Simulation summary

A substitutional S impurity at the O site (S_O) (next to 1 Ti and 3 Zn) in TiZn2O4 in P4_322 (site fraction 1/16) was studied in HSE06, where its substitution energy equals 2.86 eV.

Within HSE06, a substitutional Sc impurity at the La site (Sc_La) in Al2LaBaO6 in Fm-3m (site fraction 1/4) is found to have a substitution energy of 1.73 eV.

A substitutional Sn impurity at the Hf site (Sn_Hf) in hafnon (HfSiO4) (site fraction 1/6) was studied in r²SCAN, where its substitution energy equals 7.12 eV.

Ru substituting for Ir in Ti3Ir2Si3 in Cmcm (1 in 12) was studied in SevenNet-0 (machine-learned potential), where its substitution energy equals 0.35 eV.